{"compound": "CW2", "space_group": "P-31m", "system": "point defect Pb_W, 1 of 18 replaced", "method": "rev-vdW-DF2", "density of states within about 0.4 eV of the Fermi level [states/eV per atom]": 0.514}
{"compound": "Nb5Te4", "space_group": "I4/m", "system": "point defect Sn_Nb (12-fold site), 1 of 15 replaced", "method": "DFT (r2SCAN)", "density of states within about 0.4 eV of the Fermi level [states/eV per atom]": 0.531}
{"compound": "Ba3Hf2InO9", "space_group": "P-3m1", "system": "Sr substituting for Ba (site 1 of 2), 1 in 6", "method": "SCAN+rVV10", "remark": "doubtful: it includes the strain energy of another functional's geometry", "substitution energy [eV]": 0.31}
{"compound": "TaMo10", "space_group": "C2/m", "method": "EAM (force field)", "bulk modulus [GPa]": 260}
{"compound": "Al7Cu5Zr", "space_group": "C2", "system": "neutral point defect V_Al (next to 7 Al, 6 Cu and 1 Zr), 26 atoms/cell", "method": "DFT (r2SCAN)", "density of states within about 0.4 eV of the Fermi level [states/eV per atom]": 0.292}
{"compound": "Ag3Au", "space_group": "C2/m", "system": "(010) surface, 5.7 Å thick layer", "method": "DFT (r2SCAN)", "density of states within about 0.2 eV of the Fermi level [states/eV per atom]": 0.316}
{"compound": "CaN2Ti", "space_group": "Pmmn", "system": "(100) surface, 9.0 Å thick layer", "method": "hybrid DFT (HSE06)", "computed band gap [eV]": 2.49}
{"compound": "IrMgScZr", "space_group": "F-43m", "system": "point defect Ti_Sc, 25% Ti doping", "method": "DFT (r2SCAN)", "computed gap between filled and empty levels [eV]": 0.000}
{"compound": "AuNi4Ti", "space_group": "F-43m", "system": "neutral point defect V_Ti, relative to the pure elements, supercell of 24 atoms", "method": "r²SCAN+rVV10", "defect formation energy [eV]": 4.81}
{"compound": "Pb8Se5Te3", "space_group": "C2/m", "system": "point defect S_Te (site 1 of 2), 1 of 9 replaced", "method": "r²SCAN+rVV10", "substitution energy [eV]": -0.32}
{"compound": "O5Ta2", "space_group": "Cmmm", "experiment": "O5Ta2 (phase not stated): band gap = 4.0 eV", "method": "r²SCANh", "computed widest gap near the Fermi level [eV]": 3.440, "computed gap between filled and empty levels [eV]": 3.440}
{"compound": "CsO3", "space_group": "P21/c", "system": "(100) surface, 11.6 Å thick layer", "method": "DFT (LDA)", "remark": "doubtful: the cells may differ in a second way, such as a distortion that only some of them made, so their differences needn't come from the stated change", "computed band gap [eV]": 0.22}
{"compound": "SiTaZr", "space_group": "P-62m", "method": "HISS", "volume [Å³/atom]": 17.7}
{"compound": "stannite Cu2ZnGeS4", "space_group": "I-42m", "system": "Se substituting for Cu, 1 in 8", "method": "DFT (r2SCAN)", "lattice constant a [Å]": 5.302, "lattice constant c [Å]": 10.83, "mean distance from the doped site to its 4 nearest neighbours [Å]": 2.641, "change in volume per atom [%]": 2.674}
{"compound": "michenerite (BiPdTe)", "system": "neutral point defect V_Te, 24 atoms/cell", "method": "SCAN+rVV10", "density of states within about 0.4 eV of the Fermi level [states/eV per atom]": 0.444}
{"compound": "IrSiSr", "space_group": "P213", "system": "point defect As_Si, 1 of 8 replaced", "method": "r²SCAN+D3(BJ)-ATM", "density of states within about 0.4 eV of the Fermi level [states/eV per atom]": 0.528}